First-principles data

Ti2W2RuCu3 (I4mm)
functional: DFT-PBE
density of states within about 0.2 eV of the Fermi level: 0.796 states/eV per atom

NbW₂ReTe₈ (Pmm2)
functional: rev-vdW-DF2
remark: doubtful
hole mass (harmonic mean over directions): 1.763 m_e